{"compound": "BiNbSb2Te6", "space_group": "P-3m1", "method": "r2SCAN+rVV10", "remark": "the magnetic order is undecided", "total magnetic moment per atom [μ_B/atom]": 0.2}
{"compound": "lanthanum niobium selenide LaNbSe4", "space_group": "P-1", "method": "r2SCAN+rVV10", "total magnetic moment per atom [μ_B/atom]": 0.0}
{"compound": "K2Nb4O11", "space_group": "C2/c", "method": "r2SCAN meta-GGA", "total magnetic moment per atom [μ_B/atom]": 0.0}
{"compound": "AlIn2AsSe3", "space_group": "Cm", "method": "r2SCAN+rVV10", "total magnetic moment per atom [μ_B/atom]": 0.0}